Relaxed structures from a DFT study of Mn on Ge's site at the 90° Shockley partial in Ge (Fd-3m)

They can include metastable forms and reference structures, such as a clean host or a free molecule. Learned potentials proposed many of the starting structures, and made any amorphous part.

The defect in the dipole's cell (Ge575Mn, charge -2, net moment 5 μB), relaxed in r2SCAN:
576
Lattice="19.6782 -19.7375 0.0104 21.9969 19.7375 -0.0297 0 0 16.0607" pbc="T T T"
Ge 20.524 -16.854 0.008
Ge 22.799 -16.017 0.006
Ge 15.722 -13.586 0.031
Ge 22.695 -13.559 0.011
Ge 18.041 -12.75 0.022
Ge 24.973 -12.693 0.007
Ge 10.998 -10.289 0.011
Ge 18.016 -10.281 0.015
Ge 24.949 -10.251 0.003
Ge 13.342 -9.463 0.002
Ge 20.338 -9.456 0.01
Ge 20.374 -6.992 0.009
Ge 27.272 -6.992 -0.007
Ge 15.731 -6.163 0.004
Ge 22.699 -6.166 0.004
Ge 29.578 -6.19 0.015
Ge 8.611 -6.142 0.01
Ge 8.526 -3.666 -0.002
Ge 15.834 -3.693 0.003
Ge 22.807 -3.704 0.003
Ge 29.617 -3.745 0.023
Ge 3.829 -2.876 0.019
Ge 18.207 -2.881 0.002
Ge 25.138 -2.877 -0.006
Ge 18.522 -0.429 0.009
Ge 1.128 0.415 0.032
Ge 20.856 0.415 -0.011
Ge 35.48 2.829 0.043
Ge 7.675 2.919 -0.005
Ge 21.149 2.868 0
Ge 14.357 3.019 0.017
Ge 30.582 3.587 0.03
Ge 23.495 3.7 -0.002
Ge 37.81 3.68 0.029
Ge 16.659 3.764 0.003
Ge 30.646 6.091 0.011
Ge 16.72 6.2 0.005
Ge 23.608 6.162 -0.003
Ge 19.025 7.005 -0.003
Ge 25.95 6.973 0.001
Ge 32.994 6.951 0
Ge 25.981 9.443 -0.003
Ge 12.16 9.459 -0.015
Ge 19.047 9.453 -0.001
Ge 14.459 10.256 0.02
Ge 21.352 10.277 -0.011
Ge 28.315 10.26 0.011
Ge 21.316 12.732 -0.015
Ge 28.288 12.739 -0.005
Ge 23.619 13.565 -0.013
Ge 23.523 16.026 -0.015
Ge 18.895 16.84 -0.015
Ge 3.493 -0.412 0.081
Ge 7.95 0.45 0.072
Ge 14.436 12.688 0.053
Ge 31.925 -2.981 0.152
Ge 13.924 0.64 0.275
Ge 32.509 -0.648 0.692
Ge 11.604 0.648 1.306
Ge 34.814 -0.675 1.743
Ge 11.043 3.001 1.842
Ge 12.197 -6.087 1.945
Ge 12.233 -3.581 1.876
Ge 24.342 0.406 1.937
Ge 8.714 7.067 1.937
Ge 19.36 -16.022 2.009
Ge 19.233 -13.563 2.026
Ge 26.123 -13.527 1.999
Ge 14.489 -12.827 2.043
Ge 21.533 -12.733 2.016
Ge 14.497 -10.326 2.016
Ge 21.504 -10.275 2.013
Ge 28.376 -10.249 1.982
Ge 16.833 -9.472 2.024
Ge 30.689 -9.495 2.001
Ge 9.839 -9.436 2.029
Ge 23.806 -9.438 2.012
Ge 30.683 -7.078 2.007
Ge 16.874 -6.992 2.023
Ge 23.838 -6.986 2.01
Ge 9.841 -6.928 2.014
Ge 19.219 -6.173 2.018
Ge 26.147 -6.166 2.002
Ge 5.032 -3.688 2.034
Ge 19.329 -3.706 2.02
Ge 26.242 -3.712 2.004
Ge 35.23 -3.055 1.985
Ge 21.678 -2.877 2.009
Ge 28.553 -2.906 2.038
Ge 7.354 -2.825 2.043
Ge 14.678 -2.819 1.988
Ge 21.97 -0.422 1.989
Ge 28.816 -0.444 1.956
Ge 17.491 0.421 2.038
Ge 39.367 0.422 2.003
Ge 4.267 2.887 2.014
Ge 17.717 2.879 2.015
Ge 24.655 2.86 1.993
Ge 27.048 3.643 1.988
Ge 20.038 3.703 2.01
Ge 6.51 3.768 1.98
Ge 13.271 3.898 1.998
Ge 34.133 6.013 1.981
Ge 27.129 6.126 1.996
Ge 20.145 6.16 2.005
Ge 13.298 6.304 2.01
Ge 29.493 6.918 2.041
Ge 15.608 7.035 2.013
Ge 22.465 6.992 2.004
Ge 29.507 9.423 2.015
Ge 15.612 9.462 2.024
Ge 22.499 9.455 2.002
Ge 17.904 10.28 2.007
Ge 24.821 10.279 2.002
Ge 17.866 12.722 2.006
Ge 24.794 12.747 1.999
Ge 20.157 13.546 1.992
Ge 27.115 13.581 2.003
Ge 20.058 15.99 1.983
Ge 22.331 16.848 1.989
Ge 22.011 19.31 2.001
Ge 17.075 -16.842 2.057
Ge 32.97 -6.286 2.1
Ge 15.177 -0.388 2.085
Ge 4.668 0.435 2.088
Ge 31.69 2.788 2.081
Ge 34.126 3.503 2.053
Ge 32.959 -3.866 2.156
Ge 7.082 -0.354 2.197
Ge 31.105 0.374 2.398
Ge 11.741 -0.358 3.61
Ge 35.83 0.393 3.77
Ge 11.13 -2.766 3.91
Ge 38.168 -0.487 3.933
Ge 27.671 0.388 3.935
Ge 9.888 3.855 3.862
Ge 9.873 6.278 3.921
Ge 20.517 -16.849 4.032
Ge 22.794 -16.012 4.032
Ge 15.749 -13.629 4.029
Ge 22.689 -13.56 4.024
Ge 18.041 -12.74 4.027
Ge 24.976 -12.727 4.017
Ge 11.002 -10.316 4.029
Ge 18.031 -10.279 4.023
Ge 24.941 -10.283 4.015
Ge 20.348 -9.452 4.02
Ge 27.233 -9.462 3.997
Ge 13.332 -9.44 4.011
Ge 20.384 -6.993 4.019
Ge 27.24 -7.033 4.008
Ge 13.35 -6.934 3.987
Ge 29.549 -6.297 4.011
Ge 22.702 -6.161 4.016
Ge 8.682 -6.054 4.032
Ge 15.712 -6.136 4.028
Ge 29.583 -3.889 4.023
Ge 36.343 -3.766 4.039
Ge 15.789 -3.653 4.035
Ge 22.809 -3.706 4.012
Ge 8.668 -3.533 4.024
Ge 3.798 -2.886 4.031
Ge 18.184 -2.867 4.029
Ge 25.13 -2.88 4.007
Ge 3.473 -0.422 4.037
Ge 25.358 -0.424 3.983
Ge 1.147 0.423 4.011
Ge 20.874 0.413 4.032
Ge 28.169 2.82 4.035
Mn 35.468 2.826 4.015
Ge 14.293 2.907 3.981
Ge 21.163 2.869 4.013
Ge 7.623 3.017 4.015
Ge 37.797 3.641 3.999
Ge 16.605 3.711 4.017
Ge 23.511 3.696 4.001
Ge 16.698 6.164 4.019
Ge 23.621 6.164 4.005
Ge 33.008 6.913 4.018
Ge 19.008 6.981 4.011
Ge 25.967 6.977 4.001
Ge 12.159 7.074 4.014
Ge 19.037 9.432 4.009
Ge 12.154 9.492 4.02
Ge 26.002 9.458 4.004
Ge 14.467 10.247 4.04
Ge 21.34 10.269 4.011
Ge 28.341 10.293 4.014
Ge 21.305 12.725 4.007
Ge 28.336 12.791 4.005
Ge 16.721 13.531 4.023
Ge 23.608 13.554 4.005
Ge 23.501 16.011 3.998
Ge 18.929 16.823 3.995
Ge 18.502 -0.413 4.085
Ge 14.035 0.445 4.063
Ge 30.649 6.074 4.082
Ge 14.453 12.667 4.073
Ge 31.813 -2.986 4.175
Ge 30.614 3.566 4.152
Ge 8.05 0.628 4.3
Ge 31.258 -0.624 4.711
Ge 10.359 0.64 5.343
Ge 28.932 -0.633 5.746
Ge 34.932 -0.434 5.889
Ge 39.347 0.415 5.924
Ge 10.922 2.982 5.871
Ge 17.052 -16.847 6.009
Ge 19.224 -13.572 6.032
Ge 26.123 -13.51 6.039
Ge 14.54 -12.761 6.018
Ge 21.526 -12.743 6.034
Ge 14.524 -10.282 6.015
Ge 21.494 -10.285 6.031
Ge 28.386 -10.257 6
Ge 16.856 -9.452 6.025
Ge 23.797 -9.456 6.023
Ge 30.684 -9.458 6.035
Ge 9.838 -9.444 6.038
Ge 16.89 -6.983 6.024
Ge 23.821 -7.008 6.024
Ge 30.683 -7.037 6.042
Ge 9.841 -6.939 6.035
Ge 19.232 -6.169 6.025
Ge 26.126 -6.2 6.016
Ge 12.192 -6.095 6.01
Ge 26.192 -3.763 6.018
Ge 5.014 -3.71 6.028
Ge 19.344 -3.708 6.024
Ge 12.22 -3.591 5.986
Ge 28.494 -3.011 6.004
Ge 21.692 -2.875 6.021
Ge 35.179 -2.905 6.03
Ge 7.316 -2.821 6.02
Ge 21.988 -0.423 6.033
Ge 24.322 0.422 6.012
Ge 4.274 2.901 6.03
Ge 17.704 2.872 6.027
Ge 24.632 2.875 6.02
Ge 13.231 3.743 5.997
Ge 20.035 3.695 6.018
Ge 27.003 3.684 6.019
Ge 34.281 3.701 6.005
Ge 6.522 3.793 6.044
Ge 13.267 6.189 6.005
Ge 20.143 6.157 6.018
Ge 27.11 6.155 6.022
Ge 8.731 7.048 5.956
Ge 15.573 6.99 6.028
Ge 22.467 6.981 6.015
Ge 15.594 9.43 6.043
Ge 22.499 9.444 6.015
Ge 29.497 9.448 6.031
Ge 17.896 10.246 6.018
Ge 24.821 10.265 6.014
Ge 17.87 12.687 6.012
Ge 24.788 12.733 6.009
Ge 20.151 13.548 6.018
Ge 27.107 13.561 6.012
Ge 20.062 16.001 6.013
Ge 22.339 16.853 6.008
Ge 22.029 19.32 5.982
Ge 19.345 -16.034 6.055
Ge 32.98 -6.259 6.082
Ge 32.966 -3.837 6.134
Ge 14.633 -2.817 6.068
Ge 6.802 -0.383 6.13
Ge 4.499 0.433 6.068
Ge 17.321 0.427 6.095
Ge 34.2 6.149 6.059
Ge 29.466 6.959 6.053
Ge 14.895 -0.349 6.203
Ge 31.988 2.84 6.177
Ge 32.652 0.421 6.413
Ge 10.228 -0.39 7.622
Ge 10.851 -2.803 7.917
Ge 27.949 0.347 7.85
Ge 36.03 0.408 7.893
Ge 9.891 3.843 7.912
Ge 15.727 -13.578 8.035
Ge 22.697 -13.558 8.041
Ge 18.046 -12.746 8.041
Ge 24.975 -12.691 8.039
Ge 18.019 -10.277 8.039
Ge 24.95 -10.249 8.034
Ge 13.343 -9.459 8.024
Ge 20.34 -9.453 8.038
Ge 27.251 -9.429 8.008
Ge 13.376 -6.971 8.003
Ge 20.375 -6.99 8.038
Ge 27.275 -6.989 8.024
Ge 15.731 -6.162 8.033
Ge 22.7 -6.164 8.033
Ge 29.581 -6.185 8.045
Ge 8.612 -6.142 8.041
Ge 36.326 -3.8 8.003
Ge 8.526 -3.666 8.029
Ge 15.834 -3.692 8.034
Ge 22.809 -3.702 8.034
Ge 18.207 -2.881 8.032
Ge 25.14 -2.876 8.024
Ge 18.523 -0.428 8.039
Ge 25.524 -0.432 7.958
Ge 38.335 -0.42 7.972
Ge 20.857 0.415 8.018
Ge 28.186 2.817 7.999
Ge 7.676 2.92 8.026
Ge 21.15 2.868 8.03
Ge 35.484 2.852 8.012
Ge 14.357 3.018 8.045
Ge 23.496 3.7 8.029
Ge 37.817 3.69 8.004
Ge 16.659 3.764 8.031
Ge 16.72 6.2 8.035
Ge 23.608 6.162 8.029
Ge 9.866 6.265 7.965
Ge 12.164 7.04 8.008
Ge 19.026 7.005 8.027
Ge 25.95 6.973 8.031
Ge 32.984 6.968 8.038
Ge 25.982 9.443 8.028
Ge 12.161 9.461 8.015
Ge 19.047 9.452 8.029
Ge 21.352 10.278 8.024
Ge 28.316 10.26 8.041
Ge 21.316 12.733 8.022
Ge 28.289 12.739 8.027
Ge 16.727 13.506 8.013
Ge 23.619 13.566 8.019
Ge 23.522 16.026 8.016
Ge 18.892 16.845 8.008
Ge 20.526 -16.853 8.056
Ge 22.801 -16.016 8.053
Ge 10.995 -10.276 8.065
Ge 29.621 -3.738 8.051
Ge 3.828 -2.876 8.052
Ge 3.493 -0.412 8.113
Ge 1.128 0.415 8.06
Ge 7.95 0.451 8.103
Ge 30.587 3.579 8.081
Ge 30.644 6.088 8.052
Ge 14.459 10.261 8.05
Ge 14.436 12.694 8.081
Ge 31.931 -2.972 8.174
Ge 13.924 0.64 8.305
Ge 32.496 -0.626 8.687
Ge 11.605 0.649 9.335
Ge 34.806 -0.619 9.731
Ge 12.233 -3.579 9.906
Ge 11.046 3.002 9.87
Ge 17.035 -16.85 10.043
Ge 19.23 -13.561 10.048
Ge 26.127 -13.525 10.03
Ge 14.501 -12.806 10.047
Ge 21.533 -12.735 10.046
Ge 14.497 -10.307 10.042
Ge 21.502 -10.276 10.042
Ge 28.38 -10.245 10.012
Ge 16.837 -9.47 10.05
Ge 30.693 -9.489 10.031
Ge 23.805 -9.439 10.043
Ge 30.689 -7.069 10.037
Ge 23.837 -6.987 10.041
Ge 19.219 -6.174 10.048
Ge 26.147 -6.167 10.032
Ge 12.197 -6.084 9.975
Ge 26.242 -3.713 10.034
Ge 35.228 -3.01 10.028
Ge 21.677 -2.877 10.039
Ge 14.678 -2.818 10.018
Ge 21.968 -0.422 10.02
Ge 28.817 -0.444 9.988
Ge 24.34 0.405 9.967
Ge 39.361 0.422 10.01
Ge 17.715 2.879 10.043
Ge 24.646 2.859 10.029
Ge 34.181 3.527 10.036
Ge 27.035 3.645 10.028
Ge 20.036 3.702 10.037
Ge 6.517 3.77 10.015
Ge 13.274 3.899 10.027
Ge 27.123 6.128 10.031
Ge 34.15 6.052 10.026
Ge 20.144 6.158 10.034
Ge 13.3 6.305 10.04
Ge 15.609 7.037 10.042
Ge 22.464 6.992 10.034
Ge 8.717 7.07 9.968
Ge 29.504 9.428 10.05
Ge 22.499 9.454 10.034
Ge 17.906 10.279 10.038
Ge 24.82 10.281 10.032
Ge 17.867 12.721 10.035
Ge 24.794 12.748 10.03
Ge 20.152 13.56 10.027
Ge 27.114 13.583 10.033
Ge 20.047 16.012 10.015
Ge 22.328 16.851 10.02
Ge 22.012 19.314 10.03
Ge 19.335 -16.02 10.053
Ge 9.832 -9.421 10.068
Ge 16.874 -6.989 10.053
Ge 9.838 -6.916 10.051
Ge 32.975 -6.271 10.128
Ge 5.032 -3.686 10.065
Ge 19.328 -3.706 10.051
Ge 28.555 -2.907 10.068
Ge 7.354 -2.822 10.073
Ge 15.178 -0.387 10.115
Ge 4.669 0.436 10.12
Ge 17.491 0.421 10.068
Ge 31.71 2.771 10.146
Ge 4.274 2.889 10.052
Ge 29.487 6.921 10.072
Ge 15.612 9.464 10.053
Ge 32.961 -3.846 10.185
Ge 7.082 -0.353 10.227
Ge 31.115 0.356 10.437
Ge 11.742 -0.357 11.639
Ge 11.13 -2.764 11.941
Ge 35.754 0.358 11.85
Ge 9.895 3.856 11.893
Ge 24.976 -12.728 12.048
Ge 24.94 -10.284 12.045
Ge 27.232 -9.463 12.028
Ge 13.333 -9.436 12.043
Ge 20.376 -7.002 12.049
Ge 27.238 -7.036 12.038
Ge 13.349 -6.93 12.018
Ge 29.548 -6.302 12.041
Ge 22.696 -6.168 12.047
Ge 22.804 -3.711 12.042
Ge 25.126 -2.885 12.037
Ge 25.354 -0.427 12.014
Ge 38.172 -0.43 11.964
Ge 1.144 0.425 12.042
Ge 27.668 0.382 11.966
Ge 35.477 2.829 12.018
Ge 14.294 2.908 12.011
Ge 21.154 2.868 12.043
Ge 7.633 3.018 12.045
Ge 16.605 3.711 12.047
Ge 23.497 3.696 12.032
Ge 37.806 3.676 12.024
Ge 16.698 6.164 12.048
Ge 23.617 6.163 12.035
Ge 9.875 6.279 11.951
Ge 33 6.921 12.05
Ge 19.009 6.978 12.04
Ge 25.961 6.981 12.032
Ge 12.162 7.075 12.044
Ge 19.039 9.428 12.037
Ge 25.998 9.462 12.034
Ge 21.339 10.271 12.04
Ge 28.337 10.299 12.045
Ge 21.304 12.73 12.036
Ge 28.336 12.795 12.036
Ge 16.722 13.527 12.05
Ge 23.607 13.556 12.034
Ge 23.5 16.014 12.028
Ge 18.9 16.853 12.026
Ge 20.507 -16.849 12.063
Ge 22.789 -16.011 12.063
Ge 15.718 -13.591 12.056
Ge 22.688 -13.56 12.055
Ge 18.041 -12.759 12.056
Ge 11.001 -10.304 12.063
Ge 18.017 -10.291 12.054
Ge 20.339 -9.465 12.051
Ge 15.712 -6.136 12.059
Ge 8.678 -6.042 12.065
Ge 29.576 -3.896 12.054
Ge 36.333 -3.767 12.066
Ge 15.788 -3.653 12.065
Ge 8.667 -3.525 12.055
Ge 3.797 -2.885 12.061
Ge 18.183 -2.867 12.06
Ge 3.472 -0.42 12.067
Ge 18.5 -0.414 12.116
Ge 14.036 0.446 12.094
Ge 20.871 0.412 12.063
Ge 28.161 2.816 12.067
Ge 30.643 6.078 12.114
Ge 12.155 9.494 12.05
Ge 14.469 10.249 12.069
Ge 14.451 12.671 12.102
Ge 31.806 -2.997 12.21
Ge 30.612 3.569 12.187
Ge 8.052 0.628 12.331
Ge 31.246 -0.642 12.748
Ge 10.361 0.64 13.374
Ge 28.922 -0.641 13.779
Ge 10.925 2.981 13.902
Ge 28.387 -10.256 14.03
Ge 26.123 -6.204 14.047
Ge 12.191 -6.093 14.043
Ge 26.186 -3.767 14.049
Ge 12.221 -3.59 14.016
Ge 28.489 -3.02 14.036
Ge 34.904 -0.445 13.983
Ge 24.318 0.42 14.042
Ge 39.34 0.411 13.979
Ge 24.62 2.874 14.045
Ge 13.234 3.743 14.029
Ge 26.986 3.686 14.042
Ge 13.268 6.189 14.036
Ge 20.141 6.156 14.049
Ge 27.105 6.157 14.049
Ge 8.733 7.048 13.986
Ge 22.465 6.981 14.044
Ge 22.498 9.443 14.043
Ge 17.899 10.241 14.044
Ge 24.819 10.266 14.044
Ge 17.873 12.68 14.037
Ge 24.788 12.734 14.039
Ge 20.148 13.558 14.041
Ge 27.106 13.563 14.042
Ge 20.055 16.018 14.039
Ge 22.337 16.854 14.037
Ge 22.031 19.322 14.014
Ge 17.003 -16.862 14.082
Ge 19.313 -16.035 14.072
Ge 19.216 -13.574 14.071
Ge 26.124 -13.509 14.069
Ge 14.549 -12.755 14.071
Ge 21.522 -12.747 14.065
Ge 14.522 -10.275 14.051
Ge 21.489 -10.289 14.062
Ge 16.856 -9.456 14.06
Ge 23.793 -9.46 14.053
Ge 30.686 -9.458 14.066
Ge 9.833 -9.433 14.067
Ge 16.889 -6.985 14.055
Ge 23.818 -7.011 14.055
Ge 30.683 -7.037 14.073
Ge 9.839 -6.931 14.062
Ge 32.982 -6.261 14.115
Ge 19.231 -6.172 14.056
Ge 5.014 -3.708 14.057
Ge 19.342 -3.71 14.054
Ge 21.689 -2.877 14.052
Ge 35.175 -2.917 14.055
Ge 7.315 -2.818 14.051
Ge 14.633 -2.817 14.099
Ge 21.985 -0.425 14.063
Ge 4.5 0.434 14.098
Ge 17.32 0.427 14.126
Ge 4.28 2.902 14.053
Ge 17.702 2.872 14.059
Ge 20.032 3.695 14.05
Ge 34.327 3.657 14.068
Ge 6.528 3.794 14.07
Ge 34.221 6.136 14.058
Ge 15.574 6.99 14.057
Ge 29.461 6.965 14.084
Ge 15.595 9.43 14.073
Ge 29.494 9.454 14.059
Ge 32.958 -3.84 14.17
Ge 6.802 -0.381 14.16
Ge 14.894 -0.348 14.233
Ge 31.991 2.805 14.181
Ge 32.622 0.387 14.472
Ge 10.229 -0.391 15.652
Ge 10.851 -2.804 15.947
Ge 27.943 0.346 15.88
Ge 9.891 3.843 15.942
Ge 27.249 -9.432 16.038
Ge 13.377 -6.973 16.034
Ge 36.333 -3.817 16.025
Ge 25.521 -0.433 15.986
Ge 38.335 -0.426 16.028
Ge 36.024 0.385 15.972
Ge 28.183 2.817 16
Ge 9.866 6.264 15.996
Ge 12.164 7.038 16.038
Ge 16.73 13.493 16.034
